DFT results

Formula	Symmetry	Case	Method	Remark	M_tot(with vacancy) − M_tot(pristine) [μ_B]
TmMnGe (thulium manganese germanide)	Pnma	neutral Va_{Mn} center	r2SCAN	4f moments left out	3.89
Y3Hf5N8 (yttrium hafnium nitride)	R-3m	neutral Va_{N} center	r2SCAN	-	0.00
ZrPtSn	F-43m	neutral Zr vacancy	r2SCAN	-	1.73
CsWN2 (cesium tungsten nitride)	Fd-3m	neutral Va_{N} center	r2SCAN	-	0.00
NaScHfO4 (sodium scandium hafnium oxide)	Pmc2_1	neutral Va_{O} center	r2SCAN	-	0.00
Ti2GeO6	Ibam	neutral O vacancy	HSE06	-	0.00
Cs2CdSnTe4 (cesium cadmium tin telluride)	I-42m	neutral Va_{Te} center	r²SCAN+rVV10	-	0.00
La2GeS5	P2_1/c	neutral Va_{La} center	r2SCAN	-	1
ordered Cs0.5Na0.5Au	Pnma	neutral Va_{Na} center	r2SCAN	-	0.00
Tl2ZnSnTe4 (thallium zinc tin telluride)	I-42m	neutral Va_{Te} center	r²SCAN+rVV10	-	0.00
ordered Ta0.2Nb0.8C	Immm	neutral Va_{C} center	r2SCAN	-	0.00
ZnAg2SiTe4	I-4	neutral Va_{Zn} center	r2SCAN	-	0.00
Sr2NiRh	Amm2	neutral Sr vacancy	r2SCAN	-	0.07
Sn3Te4 (tin telluride)	R-3m	neutral Va_{Te} center	r²SCAN+rVV10	-	0.00
PbY2Te4 (lead yttrium telluride)	P2/m	neutral Va_{Te} center	r²SCAN+rVV10	-	0.00
intermetallic Fe2Pd6Cu	Fmmm	neutral Va_{Fe} center	r2SCAN	-	-3.61
NbLaNaKO5	P4/nmm	neutral Va_{O} center	r2SCAN	-	0.00
ZrRh2Cd	Fm-3m	neutral Rh vacancy	r2SCAN	-	0.00
Cs2MnF5 (cesium manganese fluoride)	P4/mmm	neutral Va_{Mn} center	r²SCAN+U	-	1
L21 InAu2Ce	-	neutral Va_{In} center	PBEsol	-	-0.21
KCuTe (potassium copper telluride)	P6_3/mmc	neutral Va_{Cu} center	r²SCAN+rVV10	-	0.00
Cd5ZnO6 (cadmium zinc oxide)	P31m	neutral Va_{Cd} center	r2SCAN	-	1.32
Ti2Ta2NbC5	R3m	neutral C vacancy	r2SCAN	-	0.00
Sc2ZnN (scandium zinc nitride)	Cmcm	neutral Va_{N} center	r2SCAN	-	0.00
Na3SbTe3	P2_13	neutral Va_{Sb} center	r²SCAN+rVV10	-	1
GaInCuAgTe4	I-4	neutral Va_{Ag} center	r2SCAN	-	0.00
ordered Mg0.8Zn0.2Se	R3m	neutral Va_{Se} center	HSE06	-	0.00
Na2GeTeO6	R3	neutral Va_{O} center	r2SCAN	-	0.00
Sr2RhO4 (strontium rhodium oxide)	I4_1/acd	neutral Va_{O} center	r2SCAN	-	0.02
CrIrO4 (chromium iridium oxide)	I4_1md	neutral Va_{O} center	r2SCAN	-	2.25
AgCd2AlO4	I-42m	neutral O vacancy	r2SCAN	-	0.00
Zn2SiSe4	I-4	neutral Zn vacancy	r²SCAN+rVV10	-	2